Simulation summary

ordered In0.5Ga1.5NAs (No. 156), (11-20) facet, 3.6-Å-thick slab by HSE06 (remark: doubtful: it includes the strain energy of another functional's geometry) -> E_surf -0.1 J m⁻²
ScZrRuGa (No. 99), (110) facet, 11.5-Å-thick slab by vdW-DF-cx (remark: doubtful: it includes the strain energy of another functional's geometry) -> E_surf 2.0 J m⁻²
LaPdGe2Si (No. 107), (100) facet, 8.9-Å-thick slab by r²SCAN+D3(BJ)-ATM -> E_surf 1.1 J m⁻²
ThCr2Si2-type BaRu2As2 (No. 139), (101) facet, 7.8-Å-thick slab by PBEsol -> E_surf 1.4 J m⁻²